Formula & Space group & Case & Method & Remark & Pair interaction energy (negative = attractive) [eV] \\
\hline
Ba₄Mg₂AsO₅ & P1 & large pair separation & r²SCAN+D4 & doubtful: it includes the strain energy of another functional's geometry & -3.170 \\
Ca₂Mg₂₅Sc₁₈Ru₉ & Cmmm & pair arrangement: intermediate & PET-OMAD-S (machine-learned potential) & - & -0.137 \\
La₃Co₃Ni₃As₅P & Cmme & dopants on nearby sites & LDA & doubtful: it includes the strain energy of another functional's geometry & -0.083 \\
Fe₃Nb₃SO₁₁ & P1 & pair arrangement: intermediate & HSE06 & not the ground state; doubtful: it includes the strain energy of another functional's geometry & -0.274 \\
Ta₈VN₉ & Cc & pair arrangement: intermediate & r²SCAN & doubtful: the cell, or its vacuum, may be too small for this result & -0.063 \\
Ge8Ru2AsP7 & P1 & far pair & r²SCAN & doubtful: the reference from which the result counts may be unsound & 0.013 \\
Sr₄Pt₂Cu₆PbAs₇ & Cm & large pair separation & HSE06 & doubtful: it includes the strain energy of another functional's geometry & 0.041 \\
Mo15Si2Sb10 & Cm & close pair & PET-OMat-S (machine-learned potential) & - & -0.052 \\
Al₂₁Si₂P₁₀As₉ & P1 & pair arrangement: intermediate & r²SCAN-L & doubtful: it includes the strain energy of another functional's geometry & -0.081 \\
Mg₇AgSi₄ & P1̄ & dopants on nearby sites & MACE-MPA-0 (machine-learned potential) & - & 0.115 \\
In4Ga4Te7I & Imma & far pair & PET-OMAD-S (machine-learned potential) & - & 0.235 \\
Mg₇PdC₄ & Fd3̄m & large pair separation & PBEsol & doubtful & -0.876 \\
Bi8Se5Cl & Cm & close pair & rSCAN & doubtful: it includes the strain energy of another functional's geometry & -0.045 \\
ordered Ag₂CuAl₃.₅In₀.₅ & Pm & dopants on nearby sites & r²SCAN+SOC & doubtful: it includes the strain energy of another functional's geometry & -0.073 \\
Mg₄Si₄SeO₁₁ & P1 & pair arrangement: intermediate & LAK & doubtful: it includes the strain energy of another functional's geometry & -4.713 \\
ordered Hf₁.₅Zr₆.₅WP₉ & C2 & large pair separation & r²SCAN & doubtful: the cell, or its vacuum, may be too small for this result & 0.169 \\
FeCo11Ni3Cu3 & P31m & middle pair & HISS & doubtful: it includes the strain energy of another functional's geometry & 0.332 \\
Cd25Fe2S27 & Imm2 & close pair & r²SCAN & doubtful: the reference from which the result counts may be unsound & -0.250 \\
InAg₈Te₆ & P1 & pair arrangement: intermediate & PBEsol & doubtful: the cells may differ in a second way, such as a distortion that only some of them made, so their differences needn't come from the stated change & -0.422 \\
TiGa₆AlAs₈ & P1 & dopants on nearby sites & r²SCAN & doubtful: the reference from which the result counts may be unsound & -0.332 \\
In₈P₂SnAs₅ & P2 & large pair separation & r²SCAN & doubtful: the reference from which the result counts may be unsound & 0.075 \\
Mo6S7Br & P1 & middle pair & HSE06 & doubtful: it includes the strain energy of another functional's geometry & 0.424 \\
Pd3Nb6S16Br2 & P1 & middle pair & HSE06+D3(BJ) & doubtful: it includes the strain energy of another functional's geometry & -0.180 \\
FeW7B4 & Amm2 & far pair & HSE06 & doubtful: it includes the strain energy of another functional's geometry & 0.254 \\